Calculated properties

Formula  Space group  System  observed  Functional  Remark  Result
KLaSn<sub>2</sub>O<sub>6</sub>  Imm2  -  -  r²SCAN+D3(BJ)  -  directionally averaged hole effective mass (harmonic mean) 1.635 m_0
CaRhAl<sub>4</sub>Si<sub>2</sub>  P4/mmm  -  -  PET-OMAD-S (machine-learned potential)  -  E<sub>form</sub> -0.54 eV/atom
ScYO<sub>3</sub>  R-3  -  -  r2SCAN meta-GGA  -  volume 13.1 Å³ per atom
MgBe<sub>4</sub>S<sub>2</sub>Se<sub>3</sub>  Imm2  keeping the CdBe<sub>4</sub>S<sub>2</sub>Se<sub>3</sub> lattice  -  r2SCAN meta-GGA  -  softest optical mode frequency at q = 0 (negative if unstable) 66.91 1/cm; mean clamped-ion dielectric constant 5.088; long-wavelength refractive index n<sub>∞</sub> averaged over polarisation directions 2.256
La2FeAlO6  I4/m  +3% biaxial strain in the (001) plane  -  r2SCAN meta-GGA  not the ground state; doubtful: two programs disagree under PBEsol  net magnetization 0.50 μB/atom
W<sub>3</sub>Te<sub>4</sub>S<sub>2</sub>  P1  -  -  LAK  -  theoretical energy gap 1.07 eV
InGaAs2  I-42d  -  -  DFT-LDA  -  volume 24.6 Å³ per atom
Al<sub>7</sub>NAs<sub>6</sub>  R3m  -  -  DFT (PBEsol)  -  volume 20.9 Å³ per atom
TeAsCl  P6<sub>3</sub>mc  uniaxial strain ε = -1.2% along [1-100]  -  HSE06+D3  -  a-axis lattice constant 3.837 angstrom; c-axis length 12.43 angstrom; density ρ 4.949 g/cm^3; mean nearest-neighbor separation 2.735 angstrom; shortest bond length from Te to its first coordination sphere 2.726 angstrom; maximum distance from Te to its first-shell neighbors 2.736 angstrom
Sr<sub>2</sub>TiPbO<sub>6</sub>  Fm-3m  keeping the Ba<sub>2</sub>TiPbO<sub>6</sub> lattice  -  r2SCAN meta-GGA  -  mean nearest-neighbor separation 2.183 angstrom; average Sr-site bond length (12 nearest neighbors) 2.925 angstrom
FePt<sub>2</sub>Ni  P4/mmm  under biaxial strain of -0.5% in the (001) plane  -  HSE06 hybrid DFT  -  theoretical energy gap 0.00 eV
HfTiGa2Sb2  Imma  -  -  DFT (PBEsol)  -  electronic density of states near the Fermi level (within about 0.4 eV) 0.746 states/eV per atom; G<sub>Hill</sub> 48.87 GPa; E<sub>Hill</sub> 125.9 GPa; maximum zone-centre phonon frequency ω<sub>max</sub> of the modelled cell 232.8 1/cm; alloy formation enthalpy from the P4/nmm parent compounds TiGaSb and HfGaSb 14.73 meV atom⁻¹; Poisson's ratio from the Hill-averaged bulk and shear moduli 0.288
Mo5RhAl2  P-4m2  -  -  DFT-LDA  -  electronic density of states near the Fermi level (within about 0.2 eV) 0.756 states/eV per atom
Rh<sub>2</sub>ZnIn  P4/mmm  -  -  HSE06 hybrid DFT  -  electronic density of states near the Fermi level (within about 0.2 eV) 0.265 states/eV per atom; average band velocity magnitude at E<sub>F</sub> 7.584 10⁵ m/s
CdSnO<sub>3</sub>  R3c  -  CdSnO3 (perovskite): band gap = 3.0 eV  BEEF-vdW  -  theoretical energy gap 0.60 eV
zincblende GaP  -  -  band gap = 2.26 eV (cubic, 300 K)  DD-RSH-CAM  -  theoretical energy gap 2.23 eV
RuAgO<sub>4</sub>  I-4  -  -  optB86b-vdW  -  net magnetization 0.09 μB/atom
orthorhombic Zr2CuB2  #65  -  -  PET-OMAD-S (machine-learned potential)  -  volume 12.9 Å³ per atom
SrMoF<sub>6</sub>  P312  under biaxial strain of +1.6% in the (11-20) plane  -  HSE06 hybrid DFT  doubtful: the cells may differ in a second way, such as a distortion that only some of them made, so their differences needn't come from the stated change  softest optical mode frequency at q = 0 (negative if unstable) 61.93 1/cm
BaSnF6  R-3m  -  -  HSE06+BSE  -  lowest direct exciton binding energy 2.152 eV; E<sub>X</sub> (lowest bright state) 6.027 eV; index of refraction at 589 nm (excitons included) 1.582
CsLaIn<sub>2</sub>I<sub>6</sub>  R3  under biaxial strain of +0.8% in the (0001) plane  -  r2SCAN meta-GGA  -  softest optical mode frequency at q = 0 (negative if unstable) 20.15 1/cm; mean clamped-ion dielectric constant 4.009; long-wavelength refractive index n<sub>∞</sub> averaged over polarisation directions 2.002
Au3Tl2InO6  C2/m  -  -  r2SCAN meta-GGA  -  average Au-site bond length (6 nearest neighbors) 2.936 angstrom
Pt<sub>2</sub>NiGa  P4/mmm  -  -  HSE12s  doubtful  volume 14.2 Å³ per atom
ZnNbCu<sub>4</sub>  F-43m  keeping the MgNbCu<sub>4</sub> lattice  -  HSE06 hybrid DFT  -  softest optical mode frequency at q = 0 (negative if unstable) 64.43 1/cm